DFT results

| crystal | space group | theory | shear modulus (Hill average) [GPa] | Young's modulus (Hill average) [GPa] | elastic constant C11 [GPa] | elastic constant C12 [GPa] | elastic constant C13 [GPa] | elastic constant C33 [GPa] |
|---|---|---|---|---|---|---|---|---|
| Hf₃TaCN₃ | P3m1 | PET-OMat-S (machine-learned potential) | 143.7 | 362.2 | 477.9 | 141.5 | 129.9 | 510.4 |
| Li3ScAs2 | P-3m1 | HSE06 | 51.00 | 120.2 | 138.2 | 32.67 | 24.01 | 123.7 |